{"formula": "CdZn4O5", "sg": "Imm2", "case": "As substituting for O (next to 2 Cd and 2 Zn), 1 in 15", "xc": "r2SCAN meta-GGA", "remark": "doubtful: two programs disagree under PBEsol", "net spin magnetic moment per cell [μB]": 1, "maximum local spin moment [μB]": 0.322}
{"formula": "Ag2ZnSnS4", "sg": "I-42m", "case": "Gd(Ag), 1/8 substitution", "xc": "HSE06 hybrid DFT", "remark": "doubtful", "net spin magnetic moment per cell [μB]": 6.75, "maximum local spin moment [μB]": 6.877}
{"formula": "Heusler FeCo2Ge", "case": "Pt(Co), 1/16 substitution", "xc": "r2SCAN meta-GGA", "net spin magnetic moment per cell [μB]": 48.98, "maximum local spin moment [μB]": 3.204}
{"formula": "CrPd14Ag", "sg": "P4/mmm", "case": "Ni(Pd) (site 1 of 5), 1/28 substitution", "xc": "r2SCAN meta-GGA", "remark": "doubtful", "net spin magnetic moment per cell [μB]": 5.761}
{"formula": "TlZnCl3", "sg": "Cc", "case": "Zn(Tl) (q = 0), 30-atom host supercell", "xc": "r2SCAN+rVV10", "remark": "doubtful: it relaxed to a cell whose proportions differ from the given one's by over 8%", "net spin magnetic moment per cell [μB]": 1, "maximum local spin moment [μB]": 0.365}
{"formula": "Cd2SnSe4", "sg": "I-4", "case": "Cr substituting for Sn, 1 in 5", "xc": "r2SCAN meta-GGA", "net spin magnetic moment per cell [μB]": 2, "maximum local spin moment [μB]": 2.233}
{"formula": "Rb3OI", "sg": "Pm-3m", "case": "S(I), 1/8 substitution", "xc": "DD-RSH-CAM", "net spin magnetic moment per cell [μB]": 1, "maximum local spin moment [μB]": 0.163}
{"formula": "ZnAl4GeN6", "sg": "Cm", "case": "V(Al) (q = 0) (site 1 of 2), 36-atom host supercell", "xc": "DFT (PBEsol)", "net spin magnetic moment per cell [μB]": 2.946, "maximum local spin moment [μB]": 0.567}
{"formula": "ordered Ga0.125Al0.875As", "sg": "Amm2", "case": "V(Al) (q = 0) (site 2 of 4), 64-atom host supercell", "xc": "DFT (PBEsol)", "remark": "doubtful: the moment doesn't fit the electron count, so bands are partly filled on this k-mesh", "net spin magnetic moment per cell [μB]": 1.75, "maximum local spin moment [μB]": 0.192}
{"formula": "Mn2SnS6", "sg": "C2/m", "case": "V(S) (q = 0) (next to 1 Mn and 2 Sn), 27-atom host supercell", "xc": "rVV10", "net spin magnetic moment per cell [μB]": 16, "maximum local spin moment [μB]": 2.740}
{"formula": "2H-AgAlO2", "case": "vanadium substitutional on aluminum, 1/8 substitution", "xc": "DFT (PBEsol)", "net spin magnetic moment per cell [μB]": 1.938, "maximum local spin moment [μB]": 1.420}
{"formula": "InGaZnO4", "sg": "R3m", "case": "Re substituting for Zn, 1 in 4", "xc": "PBE0", "remark": "doubtful", "net spin magnetic moment per cell [μB]": 0.250, "maximum local spin moment [μB]": 0.036}
{"formula": "ZrRhPdNi", "sg": "Pmmm", "case": "Au(Rh), 1/8 substitution", "xc": "r2SCAN meta-GGA", "remark": "doubtful", "net spin magnetic moment per cell [μB]": 2.376}
{"formula": "PbCdSe2", "sg": "R3m", "case": "Sb(Se) (3-fold site), 1/14 substitution", "xc": "r2SCAN+rVV10", "net spin magnetic moment per cell [μB]": 1, "maximum local spin moment [μB]": 0.319}
{"formula": "rh-In2O3", "case": "Au(In), 6.25% Au doping", "xc": "N12", "net spin magnetic moment per cell [μB]": 1.999, "maximum local spin moment [μB]": 0.792}
{"formula": "KBa2BiO", "sg": "P4/mmm", "case": "V(Bi) (q = 0), 40-atom host supercell", "xc": "HSE06 hybrid DFT", "remark": "doubtful", "net spin magnetic moment per cell [μB]": 0.250, "maximum local spin moment [μB]": 0.004}
{"formula": "Fe5Co7", "sg": "P3m1", "case": "Ir(Co) (site 7 of 7), 14.3% Ir doping", "xc": "r2SCAN meta-GGA", "remark": "doubtful: the result may owe much to the strain of another method's geometry", "net spin magnetic moment per cell [μB]": 23.77, "maximum local spin moment [μB]": 2.758}
{"formula": "InGa2Al4N7", "sg": "R3m", "case": "neutral Al vacancy (site 3 of 4), 42-atom cell", "xc": "r2SCAN meta-GGA", "remark": "doubtful: the moment doesn't fit the electron count, so bands are partly filled on this k-mesh", "net spin magnetic moment per cell [μB]": 2.75, "maximum local spin moment [μB]": 0.583}
{"formula": "Y6ScAlN8", "sg": "R-3m", "case": "V(Y) (q = 0) (site 2 of 3), 48-atom host supercell", "xc": "r2SCAN meta-GGA", "remark": "doubtful: the moment doesn't fit the electron count, so bands are partly filled on this k-mesh", "net spin magnetic moment per cell [μB]": 2.194, "maximum local spin moment [μB]": 0.306}
{"formula": "PbGe4O9", "sg": "C2", "case": "neutral Ge vacancy (site 1 of 3), 28-atom cell", "xc": "DFT (PBEsol)", "net spin magnetic moment per cell [μB]": 0.074, "maximum local spin moment [μB]": 0.239}
{"formula": "MnCO3", "sg": "P2/c", "case": "B(C), 1/6 substitution", "xc": "DFT (PBEsol)", "remark": "not the ground state", "net spin magnetic moment per cell [μB]": 29, "maximum local spin moment [μB]": 4.248}
{"formula": "Si2GeSn", "sg": "P3m1", "case": "neutral Ge vacancy (next to 1 Si and 3 Sn), 36-atom cell", "xc": "DFT-LDA", "remark": "doubtful", "net spin magnetic moment per cell [μB]": 0.001, "maximum local spin moment [μB]": 0.000}
{"formula": "scheelite-type ScVO4", "sg": "I41/a", "case": "Pt substituting for V, 1 in 4", "xc": "r2SCAN+rVV10", "net spin magnetic moment per cell [μB]": 1, "maximum local spin moment [μB]": 0.351}
{"formula": "orthorhombic V2O5", "sg": "Pmmn", "case": "P(O) (1-fold site), 1/20 substitution", "xc": "r2SCAN+rVV10", "net spin magnetic moment per cell [μB]": 5, "maximum local spin moment [μB]": 1.219}
{"formula": "wurtz-stannite MgCu2SiS4", "case": "Ta(Mg), 1/4 substitution", "xc": "DFT-LDA", "net spin magnetic moment per cell [μB]": 1, "maximum local spin moment [μB]": 0.642}
{"formula": "Th2N2Se", "sg": "P-3m1", "case": "Sb(Se), 1/6 substitution", "xc": "DFT (PBEsol)", "remark": "doubtful: the moment doesn't fit the electron count, so bands are partly filled on this k-mesh", "net spin magnetic moment per cell [μB]": 0.750, "maximum local spin moment [μB]": 0.316}
{"formula": "Na3GaF6", "sg": "R-3", "case": "Zn(Ga), 1/4 substitution", "xc": "r2SCAN+rVV10", "net spin magnetic moment per cell [μB]": 1, "maximum local spin moment [μB]": 0.285}
{"formula": "HP3-SiS2", "case": "Ir(Si), 1/8 substitution", "xc": "TPSS", "net spin magnetic moment per cell [μB]": 1, "maximum local spin moment [μB]": 0.451}
{"formula": "PdAg2F5", "sg": "P-1", "case": "V(F) (q = 0) (site 3 of 3), 32-atom host supercell", "xc": "mBEEF", "net spin magnetic moment per cell [μB]": 1, "maximum local spin moment [μB]": 0.643}
{"formula": "HMnNiO3", "sg": "Cmc21", "case": "Li(i) (q = 0), 24-atom host supercell", "xc": "r2SCAN+rVV10", "remark": "doubtful", "net spin magnetic moment per cell [μB]": 0.084, "maximum local spin moment [μB]": 3.764}
{"formula": "elpasolite-type K2LiFeF6", "case": "V(K) (q = 0), 30-atom host supercell", "xc": "DFT (PBEsol)", "net spin magnetic moment per cell [μB]": 14, "maximum local spin moment [μB]": 3.867}
{"formula": "VMoF6", "sg": "R-3", "case": "neutral Mo-on-V antisite, 32-atom cell", "xc": "r2SCAN meta-GGA", "remark": "doubtful: two programs disagree under PBEsol", "net spin magnetic moment per cell [μB]": 21}